## carbon-doped oxide (SiCOH) with one CH3 per Si (amorphous Si₂₂C₂₂O₃₃H₆₆ model), reaction Si-O + H2 → Si-H + H-O of one molecule with one Si-O bond, 3-bond average, typical sites
r2SCAN+rVV10 results
remark: barely checked against measurements; the glass is a bond-switching model; probably about 0.2 eV too low, to judge by coupled cluster on molecules
energy of the activated complex relative to the free gas and the bare glass: 2.68 eV
activation barrier ΔE‡ referenced to the molecule's most stable precursor state at the bond: 2.62 eV

## p(2×2)-reconstructed clean Si(100) with buckled dimers, one impact of a neutral 25 eV He atom, incident along the normal, on a line that passes 1.79 Å from Si at the top and 0.84 Å from Si 1.4 Å below the top, slab at 0 K
r2SCAN molecular dynamics results
remark: one trajectory, not a mean
kinetic energy of all atoms neither sputtered nor reflected at the end of the run (454 fs): 5.62 eV
ΔE_pot(t_end = 454 fs): 7.94 eV
time-integrated power lost through damping to the surrounding solid at the end of the 454 fs trajectory: 11.26 eV

## Ni₂GeP in Pbcm, DFT structure at the r2SCAN level, a axis longest and c shortest
LAK results
G/A (ballistic) across (001): 0.808 ×10¹⁵ S/m²
G/A (ballistic) across (100): 0.635 ×10¹⁵ S/m²
G/A (ballistic) across (010): 0.771 ×10¹⁵ S/m²
G/A (ballistic) across (110): 0.725 ×10¹⁵ S/m²
G/A (ballistic) across (101): 0.722 ×10¹⁵ S/m²
G/A (ballistic) across (011): 0.734 ×10¹⁵ S/m²

## BN(C(CH₃)(NCH₃))(CH₃)_ad → Me-amd_ad + B_ad at the nickel (111) surface, Me-amd: N,N'-dimethylacetamidinate
r2SCAN+rVV10//rev-vdW-DF2 results
remark: not checked against measurements
ΔE of reaction with adsorbates at infinite separation: 1.03 eV

## model native oxide of Mo: a-MoO₃, 4.1 OH nm⁻², (benzene)(1,3-cyclohexadiene)ruthenium adsorbed, A = 1.46 nm² per cell
transition-state theory on rev-vdW-DF2//r2SCAN+rVV10 results
remark: not checked against measurements; one patch of a glass that a learned potential made
Arrhenius activation energy of molecular desorption at 250 °C: 1.28 eV
log10(k_des/s⁻¹) for molecular desorption at 150 °C: 3.0
log10(k_des/s⁻¹) for molecular desorption at 250 °C: 6.0
log10(k_des/s⁻¹) for molecular desorption at 350 °C: 7.9
log10(k_des/s⁻¹) for molecular desorption at 450 °C: 9.3

## HfCp(NMe2)3 adsorbed on bare MgO(100), coverage 0.71 per nm², intact
ωB97M-V//r2SCAN+rVV10 results
remark: not checked against measurements
adsorption energy E_ads (negative = exothermic): -1.06 eV

## pristine (001) facet of C54-type TiSi₂, surface Ti atom (bonded to 7 Si, and to F of the adsorbate; level with the adsorbate-free surface's top heavy atom; one of 2 alike) beside reacted octafluorocyclobutane (split into F (on Ti), C4F5 (on Ti) and 2 × F (on Si and Ti)), surface concentration Γ = 0.64 nm⁻²
r2SCAN ΔSCF on r2SCAN+rVV10 geometries results
remark: its lab check passed, but had no case like this; the thin slab distorts; the surface is metastable, as it has a lower form; its calibration, in a metal, may not carry over; other products may be lower
binding energy Eb of the titanium 2p3/2 level with respect to the Fermi energy after calibration to one experimental line: 454.06 eV

## interstitial H in amorphous In-Ga-Zn oxide (In:Ga:Zn = 3:1:1), 168-atom sample no. 7
HSE06 (relaxed in HSE06) results
remark: a learned potential made the glass; not checked against measurements; the RPA puts such levels lower in energy
thermodynamic transition level (+1/-1) below EC (most favorable site per charge state, only hydride configurations at q = -1): -1.14 eV
depth of the thermodynamic transition level ε(+1/-1) below the CBM, using the most stable site for each charge: -0.78 eV

## BAs in F4̄3m, CTB on (111), rotation twin
LDA on r2SCAN geometries results
change in electron potential energy across the fault in the direction of the cation face: -0.028 eV

## gas-phase reaction Zr(tBu)4 → Zr(tBu)3 + tBu
PBE0-D3(BJ) results
remark: not checked against measurements
DH_298 (bond dissociation enthalpy): 241.3 kJ mol⁻¹
entropy of reaction, ΔS_rxn (T = 298 K, P = 1 bar): 232 J/(mol K)

## gas-phase reaction SiF3(OEt) → SiF3 + OEt
PBE0-D3(BJ) results
Si-O bond length to the leaving ligand in the reactant: 1.595 Å
sum of Wiberg-Mayer bond orders to the leaving ligand: 0.83
inverse compliance constant of the breaking bond: 567 N/m
Bader charge of the leaving ligand in the reactant: -0.79 e
bond snapping energy (electronic, unrelaxed fragments): 524 kJ mol⁻¹

## gaseous SiCl2(NiPr2), name: dichloro(diisopropylamido)silicon
ωB97X-D3(BJ) results
ZPE correction: 5.470 eV

## gas-phase reaction WF₄⁻ → WF₃⁻ + F
ωB97M-V//ωB97X-D3(BJ) results
remark: not checked against measurements
ΔE_diss(0 K): 6.29 eV

## OH-terminated m-HfO₂(1̄11) (terminal OH: 2.3 nm⁻², bridging OH: 2.3 nm⁻²), C atom (bonded to O and 2 C, and to O of the surface) of intact adsorbed acetylacetone (enol), surface concentration Γ = 0.76 nm⁻²
HSE06 ΔSCF on r2SCAN+rVV10 geometries results
remark: not checked against measurements; at best metastable, as a reacted form is lower; a bond of the surface opens
shift in carbon 1s binding energy from that of carbon bonded to O and 2 C in gaseous acetylacetone at heavy-atom distances of 1.31, 1.38 and 1.49 Å: -0.05 eV

## non-crystalline In–Ga–Zn oxide with [In]:[Ga]:[Zn] = 1:1:2, O atom (bonded to 2 In and 1 Zn; 3.21 Å from the defect) at an O vacancy holding one H (charge -1; as H on metal; the missing O was bonded to 1 In, 1 Ga and 2 Zn; nearest metals In at 1.7 Å, In at 2.1 Å, Zn at 2.2 Å, Ga at 2.7 Å and Zn at 3.2 Å)
HSE06 on r2SCAN geometries results
remark: such values missed their lab check; a learned potential made the glass; metals trap two of the electrons, and in HSE06 such forms are almost never as stable as charge +1; includes a lasting rearrangement of the glass; the sign means little, as η is near 1
C_Q (e²qQ/h) of ¹⁷O: 2.25 MHz

## gaseous ZrF2(NMe2)2, name: bis(dimethylamido)difluorozirconium
binary-encounter-Bethe (BEB) theory on Hartree-Fock orbitals with an ωB97M-V threshold results
remark: not checked against measurements; Hartree-Fock's electronic state may differ from DFT's
electron-impact ionisation rate coefficient for Maxwellian electrons at kT = 2 eV: 4.7e-16 m³/s
electron-impact ionisation rate coefficient for Maxwellian electrons at kT = 3 eV: 3.4e-15 m³/s
electron-impact ionisation rate coefficient for Maxwellian electrons at kT = 5 eV: 2.2e-14 m³/s
electron-impact ionisation rate coefficient for Maxwellian electrons at kT = 10 eV: 1.2e-13 m³/s

## exchange reaction MoO₂Cl₂(g) + Al(C₂H₅)₃(g) → MoO₂(C₂H₅)Cl(g) + Al(C₂H₅)₂Cl(g)
PW6B95-D3(BJ)//ωB97X-D3(BJ) results
remark: not checked against measurements; DFT didn't confirm the whole path; part of the path wasn't followed, so the barrier may be higher
enthalpy barrier at 298 K for the singlet channel relative to the free reactants: -51.2 kJ mol⁻¹

## cleavage of the Si-O bond in Si(SiH₃)₃-OH (Si cluster model) by aqueous HF, plus 3 explicit H2O, etchant conc. 1 M, proceeding associatively
ωB97M-V/SMD//B3LYP-D4 results
remark: this method missed its lab check
gas-phase electronic contribution to the activation free energy at 25 °C: 41.7 kJ mol⁻¹
ΔΔG‡_solv (continuum model, 25 °C): -32.7 kJ mol⁻¹
zero-point energy contribution to the Gibbs free energy of activation at 25 °C: 6.4 kJ mol⁻¹
thermal enthalpy contribution to ΔG‡ at 25 °C: -2.5 kJ mol⁻¹
entropy correction (-TΔS) to the Gibbs activation energy at 25 °C: 56.3 kJ mol⁻¹

## Ru(0001), with a quarter layer of O in hcp hollows (2×2), F atom (bonded to Ru of the surface) of reacted NF3 (split into FN (on Ru) and 2 × F (on Ru)), coverage 0.99 per nm²
r2SCAN ΔSCF on r2SCAN+rVV10 geometries results
remark: not checked against measurements; other products may be lower
ΔBE(F 1s) vs. F bonded to N in NF₃(g) (adsorbate-free surface work function Φ added): -7.66 eV
F 1s initial-state shift vs. N-bound F in NF₃(g), adsorbate-free surface work function added: -3.56 eV
F 1s final-state shift (screening part only) vs. N-bonded F in NF₃(g), after adding the adsorbate-free surface work function: -4.10 eV

## isolated neutral Be–Ne diatomic system, lowest-energy electronic solution found, vs. two non-interacting atoms
scalar-relativistic ωB97M-V results
remark: not checked against measurements
interatomic potential energy U(r) at r = 1.2 Å: 3.848 eV
interatomic potential energy U(r) at r = 1.3 Å: 2.728 eV
interatomic potential energy U(r) at r = 1.4 Å: 2.055 eV
interatomic potential energy U(r) at r = 1.5 Å: 1.621 eV
interatomic potential energy U(r) at r = 1.6 Å: 1.312 eV
interatomic potential energy U(r) at r = 1.8 Å: 0.875 eV

## clean W(110) surface, surface W atom (bonded to 10 W, and to O and C of the adsorbate; level with the adsorbate-free surface's top heavy atom) beside reacted CoCp(CO)2 (split into C6H5CoO (on W) and CO (on W)), surface concentration Γ = 0.88 nm⁻²
RPBE ΔSCF on r2SCAN+rVV10 geometries results
remark: its lab check passed, but had no case like this; other products may be lower
binding energy Eb of the tungsten 4f7/2 level with respect to the Fermi energy after calibration to one experimental line: 31.47 eV
W 4f7/2 chemical shift referenced to the substrate's own W 4f7/2 line: 0.08 eV

## hydrogen-passivated (2×1) reconstruction of the germanium (001) surface, outside the reaction site, reaction GeH3* → GeH* + H2(g) (elimination from an adsorbed fragment; the group's H leaves with one of its own H atoms) at the two atoms of one dimer (Ge-GeH3 and Ge-H), A = 2.56 nm² per surface cell
rev-vdW-DF2//r2SCAN+rVV10 results
remark: not checked against measurements; a higher saddle may lie on the way; the surface rearranged as it relaxed
E_act: 1.56 eV
Eb,rev referenced to the adsorbed products: 0.45 eV

## C15 Al2Sc in Fd-3m, r2SCAN structure
LAK + Boltzmann transport with a constant relaxation time results
remark: the same calculation in r2SCAN missed its lab check on Hall coefficients for a constant mean free path
low-field Hall coefficient R0 at T = 295 K: 4.08 ×10⁻¹⁰ m³/C

## alpha-Al2O3 in R-3c, vacancy of Al next to interstitial H, charge -2, C1 symmetry, local vibrational mode: the highest of 3, mainly a stretch of O-H
r²SCAN results
ω_harm: 3380 cm^-1
wavenumber ν̃ in the harmonic approximation for ²H on the defect's H site: 2462 cm^-1
harmonic wavenumber after ¹⁶O → ¹⁸O isotopic substitution of one oxygen atom 0.99 Å from the defect's hydrogen: 3369 cm^-1